DFT results

gas-phase dissociative ionization e⁻ + Ni(MeCp)(allyl) → Ni(allyl) + MeCp⁺ + 2 e⁻ / B2GP-PLYP-D3(BJ)//ωB97X-D3(BJ) (remark: not checked against measurements; a ground state's spin is unsure) / thermochemical onset at 0 K: 12.19 eV
gas-phase dissociative electron attachment e⁻ + Si(OMe)3(OiPr) → Si(OMe)2(OiPr) + OCH3⁻ / ωB97M-V//ωB97X-D3(BJ) (remark: not checked against measurements) / thermochemical onset at 0 K: 3.90 eV
gas-phase dissociative ionization e⁻ + Ta(NtBu)(NEtMe)3 → Ta(NEtMe)3 + NtBu⁺ (rearranged) + 2 e⁻ / PBE0-D3(BJ)//ωB97X-D3(BJ) (remark: not checked against measurements) / thermochemical onset at 0 K: 12.12 eV
gas-phase electron-impact dissociative ionization FeBr(CO)3 + e⁻ → Br⁺ + Fe(CO)3 + 2e⁻ / ωB97M-V//ωB97X-D3(BJ) (remark: not checked against measurements; a ground state's spin is unsure) / thermochemical onset at 0 K: 14.78 eV
the gas-phase dissociative electron attachment e⁻ + SiH2MeCl → SiHMeCl⁻ + H / r2SCAN-D4//ωB97X-D3(BJ) (remark: not checked against measurements) / thermochemical onset at 0 K: 2.28 eV
the gas-phase ion-pair formation e⁻ + NI3 → NI2⁺ + I⁻ + e⁻ / ωB97M-V//ωB97X-D3(BJ) (remark: not checked against measurements; a ground state's spin is unsure) / thermochemical onset at 0 K: 6.95 eV
appearance of Os⁺ from gas-phase OsF under electron impact (co-products: F + 2 e⁻) / CCSD(T)//ωB97X-D3(BJ) (remark: not checked against measurements; includes a large, rough spin-orbit shift) / thermochemical onset at 0 K: 12.58 eV
gas-phase ion-pair formation e⁻ + OEt → HCHO⁺ + CH3⁻ + e⁻, parent molecule: ethoxyl radical / PBE0-D3(BJ)//ωB97X-D3(BJ) (remark: not checked against measurements; a structure keeps a stray imaginary mode) / thermochemical onset at 0 K: 11.50 eV
gas-phase ion-pair formation e⁻ + InMe2(AsH3) → InMe(AsH3)⁺ + CH3⁻ + e⁻ / PBE0-D3(BJ)//ωB97X-D3(BJ) (remark: not checked against measurements) / thermochemical onset at 0 K: 8.03 eV
gas-phase ion-pair formation e⁻ + BBr3(py) → BBr3⁻ + pyridine⁺ + e⁻, py: pyridine / ωB97M-V//ωB97X-D3(BJ) (remark: not checked against measurements) / thermochemical onset at 0 K: 9.58 eV
dissociative attachment process e + SiF2ClBr → Br⁻ + SiF2Cl in the gas phase / PBE0-D3(BJ)//ωB97X-D3(BJ) (remark: not checked against measurements) / thermochemical onset at 0 K: 0.80 eV
gas-phase dissociative ionization e⁻ + PhOMe → Ph + OCH3⁺ (rearranged) + 2 e⁻, parent molecule: anisole / PBE0-D3(BJ)//ωB97X-D3(BJ) / thermochemical onset at 0 K: 11.52 eV
the gas-phase dissociative ionization e⁻ + Ni(acac)2 → Ni(acac) + acac⁺ (rearranged) + 2 e⁻, acac: acetylacetonato / PBE0-D3(BJ)//ωB97X-D3(BJ) (remark: not checked against measurements; a ground state's spin is unsure) / thermochemical onset at 0 K: 12.11 eV
gas-phase dissociative ionization e⁻ + SbH2(vinyl) → SbH(vinyl) + H⁺ + 2 e⁻ / r2SCAN-D4//ωB97X-D3(BJ) (remark: not checked against measurements) / thermochemical onset at 0 K: 16.22 eV
dissociative attachment process e + GeFI3 → F⁻ + GeI3 in the gas phase / CCSD(T)//ωB97X-D3(BJ) (remark: not checked against measurements) / thermochemical onset at 0 K: 1.51 eV
dissociative electron capture by HfCl(OH)2 in the gas phase giving HfCl(OH) + OH⁻ / r2SCAN-D4//ωB97X-D3(BJ) (remark: not checked against measurements; the spin-orbit correction may lower a closed shell slightly too much) / thermochemical onset at 0 K: 4.13 eV